First-principles data

We ran HSE on AgIn2AlF6 (Fm-3m) and found that its mean atomic volume is 16 Å3/atom.

We ran SCAN on Ag2 Hf1 Li1 Na1 S4 (P-42m) (+1% biaxial strain in the (001) plane) and found that its calculated minimum direct band gap is 2.853 eV.

We ran DD-RSH-CAM+SOC on HfTiSn2C4 (P3m1) (-1% biaxial strain in the (11-20) plane) and found that its calculated band gap is 1.7 eV.

When K1 S1 Tl1 (P3m1) (on the lattice of RbTlS) is calculated with r2SCAN0, the calculated minimum direct band gap is 3.137 eV.